Task: estimate the PBEsol result for TiSiC2 (P3m1).
Answer: unit-cell edge length a 3.194 Å, lattice parameter c 21.04 Å, crystal density 3.572 g/cm^3, ⟨dNN⟩ 1.931 Å, shortest Ti–neighbor distance in the first coordination shell 1.974 Å and longest Ti bond length in the first coordination shell 2.087 Å

Q: What does HSE06 give for VCs₂Cl₃Br₃ (R3m) (pressurized to 3 GPa)?
A: The computed energy band gap is 0.00 eV.

Task: estimate the r2SCAN result for Nb5C6 (P63/mcm) (+1.8% shear strain between [11-20] and [0001]).
Answer: density of states within about 0.4 eV of the Fermi energy 0.318 states/eV per atom, strain energy 1.580 meV/atom and σ_shear 2.345 GPa

Q: What does PBE give for Y3Os4Fe4C6 (Fmmm)?
A: The computed k-mesh bandgap (can be wider than the actual bandgap, values under 0.1 eV given as 0) is 0.00 eV.